Computed values

LaYIn2O6 (P4/mmm); DFT-r2SCAN; electron effective mass m* 0.70 m0
WHfSi$_2$C$_4$ (P3m1, trigonal), P3m1 atomic arrangement with 10% mixed pairs; PET-OMAD-S (machine-learned potential); mean atomic volume 12 Å3/atom
Sc3In2N5 (Immm); DFT-PBEsol (remark: doubtful); total (electronic + ionic) dielectric constant 47
Al$_2$Se$_3$ (I4$_1$md, tetragonal); DFT-PBEsol; harmonic mean of the directional hole effective masses 0.517 m0; Hill-averaged shear modulus G$_H$ 15.03 GPa; Young's modulus (Voigt–Reuss–Hill average) 37.72 GPa; elastic constant C$_{11}$ 66.10 GPa; elastic constant C$_{12}$ 11.89 GPa